Simulation summary

We ran DFT (r2SCAN) on the (111) surface of Co2VAl (Fm-3m) (ending in half a plane of Al over Co) and found that its outer atoms move out from slab middle (Al) is -0.10 Å.

We ran r2SCAN+rVV10 on a (001)-oriented surface of FeS6F2 (P-1) (F termination above Fe and, on the other side, S termination above S and S) and found that its mean surface energy is 0.27 J/m² and its mean tensile surface stress averaged over directions is -0.2 N/m.